Calculated properties

Q: What does DFT (r2SCAN) give for monoclinic YTiNbO₆ in P2₁/c, no. 14?
A: The volume is 11.7 Å³ per atom.

Task: estimate the vdW-DF3-opt2 result for rhombohedral Li₃Ag₂H₂ in R3̄m, no. 166.
Answer: volume 11.6 Å³ per atom

Q: What does DFT (r2SCAN) give for rhombohedral RhBe₃Zn₂ in R3m, no. 160 (without spin polarization)?
A: The volume is 10.5 Å³ per atom.

Task: estimate the DFT (r2SCAN) result for hexagonal LaNiP in P6₃/mmc, no. 194.
Answer: volume 19.2 Å³ per atom